Calculated properties

1. Mo3 S5 Se3 Ti1 (P3m1), phosphorus replacing selenium (site 3 of 3), site fraction 1/9: PET-OMAD-S (machine-learned potential) (remark: doubtful: it includes the strain energy of another functional's geometry) substitution energy E_sub 0.95 eV
2. TiTaV2O6 (R3), neutral Ti-on-V antisite (site 2 of 2), 40-atom cell: DFT (r2SCAN) (remark: doubtful) N(E) within ~0.4 eV of EF 0.305 states/eV per atom, near-EF spin polarization -36.52 %, total magnetic moment per cell 15 μB, largest local magnetic moment (spin contribution) 2.164 μB
3. Eu1 K1 Na1 Nb1 O5(100) slab (P4/nmm), 8.5 Å thick: hybrid DFT (HSE06) magnetization M 0.67 μB per atom
4. Li2Cu2TeO6 (C2/m), neutral Cu-on-Li antisite, 33-atom cell, from the pure elements: DFT (PBEsol) defect formation enthalpy ΔHf 3.33 eV
5. TaPd (P4/nmm), (110) surface, 9.3 Å film: DFT (PBEsol) N(E) within ~0.2 eV of EF 0.833 states/eV per atom
6. Ba1 Ge1 Ni2 (R3̄m): DFT (PBEsol) elastic-constant Debye temperature TD 253.3 K
7. BaCa2Au2 (Cmc21), (010) surface, 14.6 Å film: DFT (r2SCAN) work function 2.70 eV
8. MgZnS2 (Pmn21), (100) surface, 11.7 Å film: DFT (PBEsol) ionization potential 6.23 eV